Mo2SnCdO6 [R3, no. 146] | r2SCAN+U | net spin moment: 0.00 μ_B/atom
GeO2 [C2/m] | r2SCAN | net spin moment: 0.00 μ_B/atom
Ta3TiC [P2_1/m, no. 11] | r2SCAN | net spin moment: 0.00 μ_B/atom
FeN [F-43m, no. 216] | r2SCAN | net spin moment: 0.00 μ_B/atom